Simulation summary

r2SCAN gives Ru35BeO2 (P3m1) a crystallographic density D_x of 12.01 g/cc, a signed distance to the hull of all other phases (positive above) of 31 meV/atom, a cohesive energy per atom of 6.22 eV/atom and a N(E_F) of 0.75 per eV per atom. r2SCAN predicts that Mg19SiO2N10 (P63/mmc) has a crystallographic density D_x of 2.69 g/cc and a cohesive energy per atom of 3.86 eV/atom. r2SCAN predicts that Sr2HfZn (P4/nmm) has a crystallographic density D_x of 4.83 g/cc, a signed distance to the hull of all other phases (positive above) of 17 meV/atom, a cohesive energy per atom of 2.97 eV/atom and a N(E_F) of 0.57 per eV per atom. r2SCAN gives Sr4S3 (P4/mmm) a crystallographic density D_x of 3.34 g/cc, a signed distance to the hull of all other phases (positive above) of 5 meV/atom, a cohesive energy per atom of 4.40 eV/atom and a N(E_F) of 0.11 per eV per atom. r2SCAN predicts that low-cristobalite aluminum phosphate has a crystallographic density D_x of 2.30 g/cc, a signed distance to the hull of all other phases (positive above) of 8 meV/atom and a cohesive energy per atom of 5.91 eV/atom. In the lab, AlPO4 (C2221) shows a density of 2.28 g/cm³ (orthorhombic (pseudotetragonal), calculated from X-ray cell). r2SCAN predicts that Ga2HfTaN5 (Pna21) has a crystallographic density D_x of 9.10 g/cc, a signed distance to the hull of all other phases (positive above) of 155 meV/atom and a cohesive energy per atom of 5.88 eV/atom. r2SCAN predicts that SrZrN2 (P63/mmc) has a crystallographic density D_x of 5.93 g/cc and a cohesive energy per atom of 5.83 eV/atom. r2SCAN predicts that Ti4CoIr (C2/m) has a crystallographic density D_x of 8.21 g/cc, a signed distance to the hull of all other phases (positive above) of 24 meV/atom, a cohesive energy per atom of 5.62 eV/atom and a N(E_F) of 0.64 per eV per atom. r2SCAN predicts that In2Si (P-3) has a crystallographic density D_x of 5.90 g/cc, a cohesive energy per atom of 3.11 eV/atom and a N(E_F) of 0.32 per eV per atom. r2SCAN gives MgVCrCuZnSn (C2/m) a crystallographic density D_x of 6.46 g/cc, a signed distance to the hull of all other phases (positive above) of 104 meV/atom, a cohesive energy per atom of 3.14 eV/atom and a N(E_F) of 0.18 per eV per atom. r2SCAN+rVV10 gives Cd2TeSe (P-4m2) a crystallographic density D_x of 5.71 g/cc, a signed distance to the hull of all other phases (positive above) of 10 meV/atom and a cohesive energy per atom of 2.58 eV/atom. r2SCAN predicts that NaSr2Mn2As3 (Cmcm) has a crystallographic density D_x of 4.54 g/cc and a cohesive energy per atom of 3.40 eV/atom. r2SCAN predicts that GdGaO2 (P21) has a crystallographic density D_x of 7.21 g/cc, a signed distance to the hull of all other phases (positive above) of 76 meV/atom, a cohesive energy per atom of 5.85 eV/atom and a N(E_F) of 0.05 per eV per atom. r2SCAN gives anatase iridium oxide a crystallographic density D_x of 10.30 g/cc, a cohesive energy per atom of 4.90 eV/atom and a N(E_F) of 0.578 per eV per atom. Measurements on IrO2 (tetragonal, P42/mnm) find a density of 11.66 g/cm³ and a cohesive energy of 4.6736 eV per atom (0 K). r2SCAN predicts that CrNb9O6 (P4mm) has a crystallographic density D_x of 7.37 g/cc, a cohesive energy per atom of 6.45 eV/atom and a N(E_F) of 0.513 per eV per atom. r2SCAN gives SrMn2PtTe6 (Pm) a crystallographic density D_x of 6.09 g/cc, a signed distance to the hull of all other phases (positive above) of 59 meV/atom, a cohesive energy per atom of 3.48 eV/atom and a N(E_F) of 0.13 per eV per atom. r2SCAN gives YWN3 (Pnma) (without spin polarization) a crystallographic density D_x of 7.05 g/cc and a cohesive energy per atom of 6.51 eV/atom. r2SCAN+rVV10 predicts that Ga3Te2 (R-3m) has a crystallographic density D_x of 5.40 g/cc, a signed distance to the hull of all other phases (positive above) of 24 meV/atom, a cohesive energy per atom of 3.13 eV/atom and a N(E_F) of 0.05 per eV per atom. r2SCAN+U predicts that Ni3IrO5 (Pm) has a crystallographic density D_x of 8.53 g/cc, a signed distance to the hull of all other phases (positive above) of 49 meV/atom and a N(E_F) of 0.17 per eV per atom. r2SCAN+U gives Ca4Mg3FeSi8O24 (P1) a crystallographic density D_x of 3.37 g/cc and a signed distance to the hull of all other phases (positive above) of 0 meV/atom. r2SCAN+rVV10 gives MgSc2Te4 (C2/m) a crystallographic density D_x of 5.15 g/cc and a cohesive energy per atom of 4.22 eV/atom. r2SCAN+rVV10 predicts that AlTaWO7 (P-1) has a crystallographic density D_x of 7.90 g/cc, a signed distance to the hull of all other phases (positive above) of 36 meV/atom and a cohesive energy per atom of 6.90 eV/atom. r2SCAN+U predicts that LaCo2AlO5 (P1) has a crystallographic density D_x of 6.30 g/cc and a signed distance to the hull of all other phases (positive above) of 62 meV/atom. r2SCAN predicts that YIn3N4 (Pbam) has a crystallographic density D_x of 7.10 g/cc, a signed distance to the hull of all other phases (positive above) of 234 meV/atom and a cohesive energy per atom of 4.14 eV/atom. r2SCAN+rVV10 gives RuTeS (P-3m1) a crystallographic density D_x of 6.74 g/cc, a signed distance to the hull of all other phases (positive above) of 330 meV/atom, a cohesive energy per atom of 4.34 eV/atom and a N(E_F) of 0.37 per eV per atom. r2SCAN+rVV10 predicts that Sn2SbO6 (P-1) has a crystallographic density D_x of 6.77 g/cc, a signed distance to the hull of all other phases (positive above) of 16 meV/atom and a cohesive energy per atom of 4.79 eV/atom. r2SCAN+U+rVV10 gives LaVF7 (C2/c) a crystallographic density D_x of 4.38 g/cc and a signed distance to the hull of all other phases (positive above) of 21 meV/atom. r2SCAN+rVV10 gives Ti4Te5 (C2/c) a crystallographic density D_x of 6.43 g/cc, a signed distance to the hull of all other phases (positive above) of 15 meV/atom, a cohesive energy per atom of 4.43 eV/atom and a N(E_F) of 0.25 per eV per atom. r2SCAN+rVV10 predicts that CrNbRuSe6 (R3m) has a crystallographic density D_x of 6.26 g/cc, a signed distance to the hull of all other phases (positive above) of 81 meV/atom, a cohesive energy per atom of 4.39 eV/atom and a N(E_F) of 0.30 per eV per atom. r2SCAN predicts that Cr3Ru4Zn (Im-3m) has a crystallographic density D_x of 9.77 g/cc, a signed distance to the hull of all other phases (positive above) of 161 meV/atom, a cohesive energy per atom of 4.51 eV/atom and a N(E_F) of 1.09 per eV per atom. r2SCAN predicts that BaCo2Ge2 (I4/mmm) has a crystallographic density D_x of 6.59 g/cc, a cohesive energy per atom of 4.18 eV/atom and a N(E_F) of 0.291 per eV per atom. r2SCAN predicts that CaAgO2 (C2/m) has a crystallographic density D_x of 5.45 g/cc, a signed distance to the hull of all other phases (positive above) of 72 meV/atom and a cohesive energy per atom of 4.32 eV/atom.